First-principles data

With DFT (r2SCAN), we obtain for ZnAu₂SiSe₄ (Pmn2₁, no. 31) (-2% uniaxial strain along [001]) a length of lattice vector a of 7.835 Å, a unit-cell edge length b of 7.524 Å, a unit cell dimension c of 6.600 Å, a ρ_calc of 6.857 g/cm3, an avg. NN distance rNN of 2.359 Å and a distance from zinc to the closest atom in its first coordination shell of 2.434 Å.
Calculations on dinickel nitride (P4₂/mnm, no. 136) with DFT (r2SCAN) yield a length of lattice vector a of 4.530 Å, a unit cell dimension c of 2.807 Å, a ρ_calc of 7.577 g/cm3 and an avg. NN distance rNN of 1.890 Å.
Calculations on In₄AgCuAu₂Te₈ (Amm2, no. 38) (+3% biaxial strain in the (001) plane) with DFT (r2SCAN) yield a length of lattice vector a of 9.295 Å, a unit-cell edge length b of 9.312 Å, a unit cell dimension c of 12.30 Å, a ρ_calc of 6.380 g/cm3, an avg. NN distance rNN of 2.736 Å and a distance from silver to the closest atom in its first coordination shell of 2.771 Å.
Calculations on NiCo₃Rh₈Mo₄ (Cm, no. 8) with DFT (PBEsol) yield a length of lattice vector a of 10.64 Å, a unit-cell edge length b of 8.457 Å, a unit cell dimension c of 5.359 Å, a ρ_calc of 11.48 g/cm3, an avg. NN distance rNN of 2.597 Å and a β angle of the conventional unit cell of 120.1 degrees.
Calculations on Pt3Ni3GeSi2 (I-4m2) (at 6 GPa) with DFT (r2SCAN) yield a length of lattice vector a of 3.761 Å, a unit cell dimension c of 17.73 Å, a ρ_calc of 11.78 g/cm3 and an avg. NN distance rNN of 2.360 Å.
With r²SCAN+D3(BJ), we obtain for Sc₃TeS₂ (P3̄m1, no. 164) (-1.5% biaxial strain in the (0001) plane) a length of lattice vector a of 3.702 Å, a unit cell dimension c of 22.13 Å, a ρ_calc of 4.128 g/cm3, an avg. NN distance rNN of 2.661 Å, a distance from tellurium to the closest atom in its first coordination shell of 2.865 Å and a largest Te–ligand distance in the first coordination shell of 2.945 Å.
Calculations on Nb2MoAl12 (Cm) (-0.5% uniaxial strain along [010]) with DFT (r2SCAN) yield a length of lattice vector a of 5.319 Å, a unit-cell edge length b of 17.85 Å, a unit cell dimension c of 5.268 Å, a ρ_calc of 4.079 g/cm3, an avg. NN distance rNN of 2.645 Å and a distance from molybdenum to the closest atom in its first coordination shell of 2.584 Å.
With DFT (r2SCAN), we obtain for ZnCdMnNbO6 (P1) (spins ferromagnetic) a length of lattice vector a of 5.169 Å, a unit-cell edge length b of 5.340 Å, a unit cell dimension c of 5.451 Å, a ρ_calc of 6.192 g/cm3 and an avg. NN distance rNN of 1.948 Å.